| Formula | Symmetry | System | Functional | Remark | Result |
|---|---|---|---|---|---|
| Ni$_{13}$Ga$_9$ | C2/m | r2SCAN structure, axes b < c < a | PBEsol + Boltzmann transport with a constant mean free path | the same calculation in r2SCAN missed its lab check | Hall carrier concentration n$_H$ at 295 K (from the magnitude of the mean R$_H$) 26.3 ×10²² cm⁻³; μ$_H$/λ at 295 K (mean free path λ in nm) 0.146 cm² V⁻¹ s⁻¹ |
| alpha-Al$_2$O$_3$ | - | point defect Co$_{i}$, net spin 0 μB at charge +3 and 1 μB at charge +2, in a metastable form at charge +2 | HSE06 | - | configuration-coordinate difference ΔQ between the q = +3 and q = +2 equilibrium geometries 1.36 amu^½ Å; largest atom displacement on changing charge state, +3/+2 0.16 Å |
| gas-phase protolysis MoCp(CO)2(NO) + CH3OH → Mo(CH3O)(CO)2(NO) + CpH | - | - | ωB97M-V//ωB97X-D3(BJ) | this method missed its lab check on activation energies; the saddle lies below the separated products | ΔH‡(298 K) relative to separated reactants on the singlet surface 133.3 kJ mol⁻¹ |
| amorphous multicomponent oxide with In, Ga and Zn cations in a mole ratio of 5:1:6 | - | O atom (bonded to 3 In and 1 Zn; 3.83 Å from the defect) at an O vacancy (charge 0; the missing O was bonded to 4 In; nearest metals In at 1.5 Å, In at 2.1 Å, In at 2.2 Å, In at 2.6 Å and Zn at 3.7 Å) | r2SCAN | such values missed their lab check; a learned potential made the glass | C_Q(¹⁷O) -0.86 MHz; η$_Q$ 0.33 |
| amorphous multicomponent oxide with In, Ga and Zn cations in a mole ratio of 4:2:3 | - | O atom (bonded to 2 In and 1 Ga; 3.39 Å from the defect) at an O vacancy (charge 0; the missing O was bonded to 1 In and 2 Ga; nearest metals Ga at 1.5 Å, In at 1.7 Å, Ga at 2.9 Å, In at 3.0 Å and Zn at 3.2 Å) | r2SCAN | such values missed their lab check; a learned potential made the glass | C_Q(¹⁷O) 4.42 MHz; η$_Q$ 0.55 |
| a regular Al-O bond near the interface of amorphous HfO2 on amorphous Al2O3 | - | 1.3 Å into the amorphous Al2O3 from interface 1, total charge 0, reaction: Al-O + H2 → Al-H + H-O | r2SCAN | one path at one site in one model; the bonds that change differ from those named; not checked against measurements | ΔE$_{IS}$ vs. neutral site + H$_2$(g) 0.83 eV; transition-state energy relative to the isolated neutral site and gas-phase H$_2$ 2.17 eV; ΔE$_{FS}$ vs. neutral site + H$_2$(g) 1.82 eV |
| fluorosilicate glass (SiOF) with 7% F (modelled as Si36F8O68) | - | reaction Si-O + HCl → Si-Cl + H-O of one molecule with one Si-O bond, at one 1.62 Å bond picked as typical, with the attacked Si bonded to 4 O, and the leaving O to 2 Si at an angle of 142° to the bond, at the transition state | r2SCAN+rVV10 | the glass is a bond-switching model; the highest of 2 saddles | partial-Hessian imaginary frequency (remaining host atoms fixed) 219 cm⁻¹; distance of the departing oxygen atom from the attacked silicon atom 1.77 Å; separation between the Si under attack and the incoming molecule's Cl 2.52 Å; distance between the attacking molecule's chlorine and the transferring hydrogen 1.67 Å; O(leaving)–H(transferred) distance 1.12 Å |
| C segregated to the coincidence interface between Cu(001) and TiN(001) | - | substituting for Cu 1.1 Å from the interface plane, one solute atom per 0.83 nm², matched at 13:9 surface cells, rotated by 33.7°, TiN strained by 1.5% and 1.5% | r2SCAN | not checked against measurements; an idealized interface, with no sites tried inside the TiN | impurity segregation energy, bulk Cu interstitial site as zero (negative = exothermic segregation) -0.98 eV |
| the gas-phase reaction [Ba(OEt)2]2 → 2 Ba(OEt)2 | - | - | ωB97M-V//PBE0-D3(BJ) | not checked against measurements | ΔH$_{diss}$ at 298 K 212.9 kJ mol⁻¹; ΔG$_r$ at 298 K and 1 bar 150 kJ mol⁻¹; ΔG$_r$ at 500 K and 1 bar 105 kJ mol⁻¹; ΔG$_r$ at 700 K and 1 bar 60 kJ mol⁻¹ |
| wurtzite AlN | - | point defect W$_{Al}$, charge +1, 2 unpaired electrons, no free-carrier scattering, 1e20 defects/cm³ | PBEsol (partly with r2SCAN force constants) + T-matrix and Boltzmann transport | the same calculation in r2SCAN missed its lab check on dopants that give free carriers; the defect's scattering is probably a little low; leaves out scattering by the defect's spin or reorientation | average phonon-defect scattering rate at 2 THz due to force-constant changes only 0.63 ns⁻¹; average phonon-defect scattering rate at 3 THz due to force-constant changes only 3.9 ns⁻¹; average phonon-defect scattering rate at 4 THz due to force-constant changes only 18 ns⁻¹; average phonon-defect scattering rate at 6 THz due to force-constant changes only 96 ns⁻¹; average phonon-defect scattering rate at 8 THz due to force-constant changes only 68 ns⁻¹; average phonon-defect scattering rate at 12 THz due to force-constant changes only 55 ns⁻¹ |
| bare (110)-oriented molybdenum surface | - | surface Mo atom (bonded to 10 Mo, and to 2 F and N of the adsorbate; 0.1 Å above the adsorbate-free surface's top heavy atom) beside reacted NF3 (split into N (on Mo) and 3 × F (on Mo)), coverage 0.89 per nm² | r2SCAN+rVV10 | other products may be lower | Mo-Mo bond length (min) 2.66 Å; longest Mo–Mo bond length 3.20 Å; smallest r(Mo–F) to the adsorbed species 2.24 Å; d$_{max}$(Mo–F_ads) 2.28 Å; distance from surface Mo to the bonded N atom of the adsorbate 2.38 Å |
| the gas-phase abstraction MoF6 + H → MoF5 + HF | - | - | r2SCAN-D4//ωB97X-D3(BJ) | the same calculation in ωB97M-V missed its lab check on activation energies | enthalpy of activation at 298 K (doublet pathway, from separated reactants) 8.8 kJ mol⁻¹ |